{"formula": "HfO8Ti3", "sg": "Immm", "xc": "LDA", "remark": "doubtful: it includes the strain energy of another functional's geometry", "TiO2–HfO2 mixing energy (P42/mnm endmembers as reference) [meV/atom]": 18.99}
{"formula": "HfTiO4", "sg": "I41md", "xc": "LDA", "remark": "doubtful: it includes the strain energy of another functional's geometry", "TiO2–HfO2 mixing energy (P42/mnm endmembers as reference) [meV/atom]": 21.12}